Computed values

Formula, Symmetry, Method, Remark, Formation enthalpy [eV atom⁻¹]
SnPb6Si, Amm2, PBEsol, -, 0.13
Sn4CdS4Te, "I4/m, tetragonal", TPSS, doubtful: it includes the strain energy of another functional's geometry, -0.42
Pb3Mg3SSe5, P3m1, PBEsol, -, -0.88
Hf2Fe2Ir2TlGa, "P-4m2, tetragonal", r2SCAN, -, -0.30